{"formula": "TiCoAs", "sg": "Pnma", "xc": "r2SCAN", "mass density [g cm⁻³]": 7.58, "decomposition energy (negative if stable) [meV/atom]": 95, "cohesive energy [eV per atom]": 4.84, "N(EF) [per eV per atom]": 0.19}
{"formula": "Fe7Sc(PO4)8", "sg": "P1, no. 1", "case": "(010) surface plane", "xc": "r2SCAN+U", "surface energy per unit area [J/m2]": 0.57}
{"formula": "MnSn3", "sg": "P-1, no. 2", "xc": "r2SCAN", "remark": "the magnetic order is undecided", "largest atomic magnetic moment [μB]": 3.76, "saturation magnetization [T]": 0.00, "Fermi-level spin polarization magnitude [%]": 0.00, "magnetic energy difference ΔE = E_other − EFM (lowest-energy other order) [meV per magnetic atom]": -2}
{"formula": "Bi3Se4", "sg": "R-3m, no. 166", "case": "(0001) surface plane", "xc": "r2SCAN+D4", "E_vac − EF [eV]": 4.63}